Calculated properties

Au2 Pd1 V3 (010) (C2/m)
functional: DFT-r2SCAN
work function: 4.5 eV

CoPd5Pb2Bi2Se4 (P1)
functional: DFT-r2SCAN
remark: the magnetic order is undecided
net moment: 0.1 μB/atom